| Formula | System | Functional | Remark | Result |
|---|---|---|---|---|
| Σ51 (117)[1-10] symmetric tilt grain boundary in diamond-cubic C | - | DFT-PBEsol | not checked against measurements; a lower structure may exist | GB energy 3.454 J m-2 |
| gaseous Rh(hfac)⁺ | doublet, cation of: (hexafluoroacetylacetonato)rhodium | ωB97X-D3(BJ) | - | Rh–O distance (center to ligand) 1.915 Å; O–Rh–O angle 96 ° |